DFT results

Crystal  Space group  Case  Method  Remark  Result
ZnPdF6  R-3, No. 148  vacancy on the zinc sublattice (VZn)  r²SCAN with HSE06 band edges  further charges may be stable  unpaired electron number in the q = 0 state 2; unpaired electron number in the q = -1 state 1; unpaired electron number in the q = -2 state 0.00
BaZn2(BO3)2  P212121, No. 19  (011) surface plane, Zn termination above BO4, from the bulk band edges  HSE06  -  ionization potential 7.06 eV
NbP  P-6m2, No. 187  (10-10) surface plane, Nb termination above P and, on the other side, P termination above Nb  r²SCAN  -  surface energy γ̄ (mean of top and bottom surfaces) 2.44 J/m²; mean direction-averaged surface stress (tensile positive) 1.7 N/m
InAs2Se6  C2/c, No. 15  (001) surface plane, AsSe termination above Se  r²SCAN+rVV10  -  outward shift δz of outer Se atoms with respect to mid-slab -0.08 angstrom; outward shift δz of outer As atoms with respect to mid-slab -0.71 angstrom